First-principles data

When the reaction Ru(dmbd)(CO)3 → Ru(dmbd)(CO)2* + CO (Ru(dmbd)(CO)3 = tricarbonyl(2,3-dimethylbutadiene)ruthenium) at a full inhibitor layer of (dimethylamino)trimethylsilane (bound by SiMe3(NMe2) + H* → SiC3H9* + C2H7N; 0.7 per nm²) on methylated amorphous SiO2 with 2.8 Si-CH3/nm² and 1.4 OH/nm² (model of SiOCH) (1.45 nm² periodic slab, gas held at 10 Pa) is calculated with transition-state theory on optB88-vdW//r2SCAN+rVV10 (remark: not checked against measurements; from a constrained structure, not a true saddle; one patch of a glass that a learned potential made; the slab may have a lower form; with estimated vibrations), the Arrhenius activation energy referenced to the adsorbed state at 250 °C is 1.81 eV, the base-10 logarithm of the unimolecular rate constant from the adsorbed state in s⁻¹ at 250 °C is -4.5 and the decadic logarithm of the reaction probability per incident molecule at 250 °C is -16.4. We ran r2SCAN + T-matrix and Boltzmann transport on Mg on B's site in cubic BAs (F-43m) (charge -1, no free-carrier scattering, 1e20 defects/cm³) (remark: this method missed its lab check on dopants that give free carriers) and found that its mean defect-induced phonon scattering rate at 1.5 THz is 0.64 ns⁻¹, its mean defect-induced phonon scattering rate at 2 THz is 2.5 ns⁻¹, its mean defect-induced phonon scattering rate at 3 THz is 92 ns⁻¹, its mean defect-induced phonon scattering rate at 4 THz is 110 ns⁻¹, its mean defect-induced phonon scattering rate at 6 THz is 79 ns⁻¹ and its mean defect-induced phonon scattering rate at 8 THz is 57 ns⁻¹. We ran r2SCAN+rVV10 on a stack of MoS2, MoS2 and WS2 (bottom to top) in AbA CaC AbA stacking (sites lettered from the bottom, anions in capitals, strained to a common lattice) (remark: not checked against measurements) and found that its VBM at Γ relative to the vacuum level above is -5.544 eV, its VBM weight on layer 1 from the bottom is 14 %, its VBM weight on layer 2 from the bottom is 49 %, its VBM weight on layer 3 from the bottom is 36 %, its conduction band minimum at K relative to the top vacuum level is -4.413 eV and its wavefunction weight on layer 1 from the bottom at the conduction band edge Ec is 0.00 %. We ran r2SCAN+rVV10 on a free-standing (001) film of 6 cation layers cut from non-polar orthorhombic (Pbcn) Hf0.5Zr0.5O2 (indexed on a 5.0 × 5.7 × 5.2 Å cell, Hf and Zr in alternate planes, with 2 H2O taken up on each face per 28 Å² cell) (remark: not checked against measurements) and found that its mean bond length in cation plane 1 from each surface, averaged over both sides is 2.090 angstrom, its mean bond length in cation plane 2 from each surface, averaged over both sides is 2.091 angstrom and its mean bond length in cation plane 3 from each surface, averaged over both sides is 2.089 angstrom. When a Ga atom (neighbours O at 1.87, 1.89, 1.89, 1.91 and 2.16 Å; nearest metal Ga at 2.80 Å; 4.59 Å from the defect) at an O vacancy (charge +1; the missing O was bonded to 3 Ga; nearest metals Ga at 1.7 Å, Ga at 2.3 Å, Ga at 3.1 Å, Ga at 3.3 Å and Ga at 3.6 Å) in amorphous Ga2O3 is calculated with DFT-r2SCAN (remark: not checked against measurements; a learned potential made the glass; this method's Ga and In couplings were 30 to 70% too small in two measured radicals; the isotropic part lacks core polarization; this form is never the stable one in HSE06), the isotropic hyperfine parameter for ⁶⁹Ga is 48.6 MHz, the smallest-magnitude ⁶⁹Ga A-tensor principal value is 46.7 MHz, the principal value of A(⁶⁹Ga) with the second-largest magnitude is 47.2 MHz and the ⁶⁹Ga HFC tensor principal value of greatest magnitude is 51.9 MHz. We ran HSE06 (partly with r2SCAN force constants) + T-matrix and Boltzmann transport on a Se_C center in 4H-silicon carbide (P63mc, hexagonal) (4H polytype, C(h) site, q = +2, no phonon-carrier scattering, defect concentration 1×10²⁰ cm⁻³) (remark: the same calculation in r2SCAN missed its lab check on dopants that give free carriers; the defect's scattering is probably a little low) and found that its lattice thermal conductivity perpendicular to the c axis at 300 K is 193 W/m·K and its lattice contribution to the thermal conductivity in the c direction at 300 K is 170 W/m·K. We ran ωB97M-V//ωB97X-D3(BJ) on the gas-phase dissociation Ta(O)Me3 → Ta(O)Me2 + CH3 (remark: not checked against measurements) and found that its BDE(0 K) is 3.52 eV. When the initial uptake of pentakis(dimethylamido)tantalum with no inhibitor on adsorbate-free TiN(100) paired with non-crystalline SiO2 bearing 4.1 OH per square nanometre (precursor pressure of 10 Pa) is calculated with transition-state theory on rev-vdW-DF2//r2SCAN+rVV10 (no better than guessing on published processes) (remark: this method missed its lab check on sticking probabilities; first steps on ideal surfaces, not a film's selectivity; one patch of a glass that a learned potential made; the limits are for a further step that takes 1 s or no time; the slab has a lower form; this approach missed its lab check on selectivity), the lower limit of the base-10 logarithm of the rate of uptake on TiN(100) relative to that on SiO2 at 150 °C is -7.9, the lower limit of the base-10 logarithm of the rate of uptake on TiN(100) relative to that on SiO2 at 250 °C is -10.7, the lower limit of the base-10 logarithm of the rate of uptake on TiN(100) relative to that on SiO2 at 350 °C is -12.5, the log10 of the TiN(100)/SiO2 uptake rate ratio, upper limit, at 150 °C is -4.0, the log10 of the TiN(100)/SiO2 uptake rate ratio, upper limit, at 250 °C is -4.9 and the log10 of the TiN(100)/SiO2 uptake rate ratio, upper limit, at 350 °C is -5.5. When polar orthorhombic (Pca21) HfO2 with Ce on 6.25% of the cation sites (ε_biax = -2%, (111) film, one Hf30Ce2O64 SQS, monodomain, axes: 1 long, 3 along P (P = 0 in fluorite)) is calculated with DFT-PBEsol (remark: not checked against measurements), the effective thin-film piezoelectric coefficient d33,f (substrate-clamped, along the surface normal) is -3.19 pm/V. When H interstitial in amorphous In-Ga-Zn-O (In:Ga:Zn = 2:1:1) (charge +1 (hydroxyl), O–In bond lengths 2.17, 2.25 and 2.29 Å, H to next O 2.56 Å) is calculated with DFT-r2SCAN (remark: a learned potential made the glass; this method's wavenumbers just missed their lab check), the harmonic vibrational frequency of the O-H stretch is 3739 1/cm, the bond length d(O-H) is 0.967 angstrom and the Bader charge on H is 0.59 e. When the gas-phase dissociation TeI2 → TeI + I is calculated with ωB97M-V//ωB97X-D3(BJ) (remark: not checked against measurements), the BDE(0 K) is 1.39 eV. We ran LAK on r2SCAN geometries on an In atom (bonded to 6 O at 2.10 to 2.26 Å) in a-InGaZnO4 (cooling rate 3 K/ps) (pristine structure from quench run 1) (remark: such values missed their lab check, which had only other elements; a learned potential made the glass) and found that its C_Q (e²qQ/h) of ¹¹⁵In is -76 MHz. We ran scalar-relativistic CCSD(T) on the isolated neutral Cd–Hg diatomic system (lowest electronic state found, relative to the separated-atom limit) (remark: not checked against measurements) and found that its potential energy of interaction with the atoms 1.5 Å apart is 41.63 eV, its potential energy of interaction with the atoms 1.6 Å apart is 27.51 eV, its potential energy of interaction with the atoms 1.8 Å apart is 12.10 eV, its potential energy of interaction with the atoms 2 Å apart is 5.373 eV, its potential energy of interaction with the atoms 2.2 Å apart is 2.406 eV and its potential energy of interaction with the atoms 2.4 Å apart is 1.084 eV. When the gas-phase reaction CH3N(CH3)CH2C(CH3)O → CH3C(CH2)O + N(CH3)2 is calculated with r2SCAN+rVV10//PBE0-D3(BJ) (remark: not checked against measurements), the reaction enthalpy ΔrH at T = 298 K is 262.9 kJ/mol. When TiSi2 (Fddd) (C54 structure, axes b < a < c, in tension along [001], other stresses relaxed) is calculated with DFT-PBEsol (remark: not checked against measurements; in r2SCAN an instability sets in before the peak), the nominal tensile strain at the stress maximum is 22.5 %. When a Pb_Si center in zinc blende Ge0.5Si0.5 (F-43m, cubic) (ordered structure, neutral charge state, defect concentration 1×10²⁰ cm⁻³) is calculated with HSE06 (partly with r2SCAN force constants) + T-matrix and Boltzmann transport (remark: the same calculation in r2SCAN missed its lab check; the real, disordered material conducts heat much less well), the lattice thermal conductivity at 300 K with defect scattering from the mass difference only is 42.2 W/m·K and the lattice thermal conductivity at 300 K with defect scattering from force-constant changes only is 91.5 W/m·K.